[DFT-r2SCAN] LiCs2PO4 (Cmc2_1) (remark: without LO-TO splitting): maximum zone-center phonon frequency (no LO-TO splitting) = 1050 1/cm
[r2SCAN+rVV10] SnBeCu2Te4 (I-4) (remark: without LO-TO splitting): maximum zone-center phonon frequency (no LO-TO splitting) = 431 1/cm
[DFT-r2SCAN] BiSr4O7 (P2_1) (remark: without LO-TO splitting): maximum zone-center phonon frequency (no LO-TO splitting) = 617 1/cm
[DFT-r2SCAN] GaCuLaCaO5 (Cm) (remark: has imaginary modes; without LO-TO splitting): maximum zone-center phonon frequency (no LO-TO splitting) = 693 1/cm
[r2SCAN+U] BaMo3B4O12 (C2) (remark: without LO-TO splitting): maximum zone-center phonon frequency (no LO-TO splitting) = 1378 1/cm
[DFT-r2SCAN] Mg3MnH7 (P63/mmc) (remark: has imaginary modes; without LO-TO splitting): maximum zone-center phonon frequency (no LO-TO splitting) = 1772 1/cm
[DFT-r2SCAN] Nb4Co5As5 (I-4) (remark: without LO-TO splitting): maximum zone-center phonon frequency (no LO-TO splitting) = 304 1/cm
[DFT-r2SCAN] beta-TaLi3O4 (remark: without LO-TO splitting): maximum zone-center phonon frequency (no LO-TO splitting) = 809 1/cm
[DFT-r2SCAN] Ga2PtCa (Cmcm) (remark: without LO-TO splitting): maximum zone-center phonon frequency (no LO-TO splitting) = 231 1/cm
[r2SCAN+rVV10] PbBa4Cl10 (R-3m) (remark: without LO-TO splitting): maximum zone-center phonon frequency (no LO-TO splitting) = 202 1/cm
[r2SCAN+rVV10] SrCuBi (P63/mmc) (remark: without LO-TO splitting): maximum zone-center phonon frequency (no LO-TO splitting) = 165 1/cm
[PBEsol+U] TcCl3 (C2/m) (remark: without LO-TO splitting): maximum zone-center phonon frequency (no LO-TO splitting) = 341 1/cm
[DFT-r2SCAN] Ta3Al3C (Fd-3m) (remark: without LO-TO splitting): maximum zone-center phonon frequency (no LO-TO splitting) = 649 1/cm
[DFT-r2SCAN] scheelite RuCsO4 (remark: has imaginary modes; without LO-TO splitting): maximum zone-center phonon frequency (no LO-TO splitting) = 912 1/cm
[DFT-r2SCAN] CaAsP (Pm) (remark: without LO-TO splitting): maximum zone-center phonon frequency (no LO-TO splitting) = 358 1/cm
[r2SCAN+U] Ag6NiF8 (R-3) (remark: without LO-TO splitting): maximum zone-center phonon frequency (no LO-TO splitting) = 430 1/cm